Calculated properties

crystal, case, theory, remark, "Be segregation energy relative to the film centre, negative when favourable [eV per Be]"
"m-ZrO₂ (001) slab in vacuum (P21/c, 6 cation layers)", dopants in the second cation layer: 1 Be for Zr and 1 O vacancy in a bare 2×1 cell of 54 Å², LDA on r2SCAN+rVV10 geometries, the same calculation in r2SCAN+rVV10 missed its lab check; the doped film is only metastable with the dopants in the middle, -0.616
"m-Hf₀.₅Zr₀.₅O₂ (-111) slab in vacuum (P21/c, 6 cation layers)", "alternating Hf and Zr planes, bare slab, 1 Be replacing Hf plus 1 O vacancy per 44 Å² in-plane cell, dopants one cation layer below the surface", r2SCAN+rVV10, this method missed its lab check; includes a move of the O vacancy to the surface, -0.693